First-principles data

ordered In₀.₅GaAl₀.₅O₃ in Pna2₁, orthorhombic; r²SCAN+rVV10; shear modulus: 75 GPa; Young's modulus: 198 GPa
Ba₆IrO₈ in Fm3̄m, cubic; r2SCAN; shear modulus: 35 GPa; Young's modulus: 92 GPa